trilayer MoSe₂/MoSe₂/WSe₂ (AbA/CaC/AbA, bottom layer first), stacking listed bottom to top, anions in uppercase, layers strained to a common in-plane lattice constant | rev-vdW-DF2 (remark: not checked against measurements; sensitive to the choice of valence shells) | interlayer binding energy per interface: 22.51 meV/Å^2